Calculations on gaseous SiMeF3 (name: trifluoro(methyl)silane) with ωB97M-V without VV10//ωB97X-D3(BJ) yield an electric dipole moment of 2.41 D.
Calculations on gaseous IrCl(CO)2 (name: dicarbonylchloroiridium) with ωB97M-V without VV10//ωB97X-D3(BJ) yield an electric dipole moment of 1.42 D.
Calculations on an isolated pair of neutral Co and Os atoms (lowest electronic state found, positive if the Os end is positive) with scalar-relativistic r²SCAN yield an electric dipole moment at an internuclear distance of 0.35 Å of -2.25 D, an electric dipole moment at an internuclear distance of 0.4 Å of -0.41 D, an electric dipole moment at an internuclear distance of 0.45 Å of 0.99 D, an electric dipole moment at an internuclear distance of 0.5 Å of 2.03 D, an electric dipole moment at an internuclear distance of 0.6 Å of 4.43 D and an electric dipole moment at an internuclear distance of 0.7 Å of 0.43 D.
Calculations on gaseous Ti(NHMe)4 with PBE0-D3(BJ) yield a molecular dipole moment of 0.37 D, an orbital energy of the HOMO of -6.12 eV, a calculated H-L gap of 5.61 eV, a vibrational zero-point energy of 562.1 kJ/mol, a molar entropy under standard conditions of pressure, 298 K of 524 J/(mol K) and a strongest IR band position (harmonic) of 2991 cm^-1.
Calculations on gaseous MoH2Cl2 (name: dichlorodihydridomolybdenum) with ωB97M-V without VV10//ωB97X-D3(BJ) yield an electric dipole moment of 0.32 D.
With scalar-relativistic r²SCAN, we obtain for the Mn + Ta system (two neutral atoms in free space) (sign convention: + for a positive Ta end, state: lowest found) an electric dipole moment at an internuclear distance of 0.3 Å of -0.30 D, an electric dipole moment at an internuclear distance of 0.35 Å of 0.96 D, an electric dipole moment at an internuclear distance of 0.4 Å of 0.16 D, an electric dipole moment at an internuclear distance of 0.45 Å of -2.29 D, an electric dipole moment at an internuclear distance of 0.5 Å of -1.21 D and an electric dipole moment at an internuclear distance of 0.6 Å of 0.35 D.
With scalar-relativistic r²SCAN, we obtain for an isolated pair of neutral S and Os atoms (lowest electronic state found, positive if the Os end is positive) an electric dipole moment at an internuclear distance of 0.3 Å of -3.61 D, an electric dipole moment at an internuclear distance of 0.35 Å of -3.03 D, an electric dipole moment at an internuclear distance of 0.4 Å of -3.30 D, an electric dipole moment at an internuclear distance of 0.45 Å of -2.82 D, an electric dipole moment at an internuclear distance of 0.5 Å of -2.47 D and an electric dipole moment at an internuclear distance of 0.6 Å of -1.63 D.
Calculations on gaseous Zn(OH) (name: hydroxozinc) with ωB97M-V without VV10//ωB97X-D3(BJ) yield an electric dipole moment of 1.98 D.
Calculations on gaseous BF3(NHMe2) (name: (dimethylamine)trifluoroboron) with ωB97M-V without VV10//ωB97X-D3(BJ) yield an electric dipole moment of 6.21 D.
Calculations on gaseous Rh(NH2NH)(CO)2 with ωB97X-D3(BJ) yield an electric dipole moment of 3.92 D.
With PBE0-D3(BJ), we obtain for gaseous [AlH2(NEt2)]2 a molecular dipole moment of 0.23 D, an orbital energy of the HOMO of -7.31 eV, a calculated H-L gap of 7.13 eV, a vibrational zero-point energy of 815.0 kJ/mol, a molar entropy under standard conditions of pressure, 298 K of 532 J/(mol K) and a strongest IR band position (harmonic) of 742 cm^-1.
With ωB97M-V without VV10//ωB97X-D3(BJ), we obtain for gaseous TaH2Cl3 (name: trichlorodihydridotantalum) an electric dipole moment of 0.41 D.
Calculations on the Be + Br system (two neutral atoms in free space) (sign convention: + for a positive Br end, state: lowest found) with scalar-relativistic r²SCAN yield an electric dipole moment at an internuclear distance of 1.4 Å of 1.26 D, an electric dipole moment at an internuclear distance of 1.5 Å of 1.00 D and an electric dipole moment at an internuclear distance of 1.6 Å of 0.69 D.
Calculations on gaseous GeH2(SiH3) (name: dihydrido(silyl)germanium) with ωB97M-V without VV10//ωB97X-D3(BJ) yield an electric dipole moment of 0.21 D.
Calculations on gaseous Ag(hfac)(PEt3) (hfac: hexafluoroacetylacetonato) with PBE0-D3(BJ) yield a molecular dipole moment of 9.44 D, an orbital energy of the HOMO of -6.82 eV, a calculated H-L gap of 5.16 eV, a vibrational zero-point energy of 701.3 kJ/mol, a molar entropy under standard conditions of pressure, 298 K of 733 J/(mol K) and a strongest IR band position (harmonic) of 1183 cm^-1.
Calculations on an isolated pair of neutral C and Hf atoms (lowest electronic state found, positive if the Hf end is positive) with scalar-relativistic r²SCAN yield an electric dipole moment at an internuclear distance of 0.2 Å of 0.22 D, an electric dipole moment at an internuclear distance of 0.25 Å of 0.81 D, an electric dipole moment at an internuclear distance of 0.3 Å of 0.94 D, an electric dipole moment at an internuclear distance of 0.35 Å of 0.87 D, an electric dipole moment at an internuclear distance of 0.4 Å of 0.62 D and an electric dipole moment at an internuclear distance of 0.45 Å of 0.42 D.